Crystal; Case; Theory; Remark; Initial-state O 1s core-level binding energy shift relative to the O average in the defect-free film [eV]; Initial-state O 1s core-level binding energy shift relative to the same atom in the defect-free structure [eV]
low-density amorphous structure of InGaZnO4 at 4.75 grams per cubic centimetre; "O atom (bonded to 1 In, 1 Ga and 1 Zn; 3.48 Å from the defect) at an O vacancy holding one H (charge +1; as H on metal; the missing O was bonded to 1 Ga and 2 Zn; nearest metals Ga at 1.8 Å, Zn at 2.1 Å, Zn at 2.8 Å, In at 3.1 Å and Ga at 3.7 Å)"; DFT (r2SCAN); "not checked against measurements; a learned potential made the glass; without the cell's charged background, about 0.2 eV higher per unit of positive charge; with the core hole its sign may differ"; -0.33; 0.16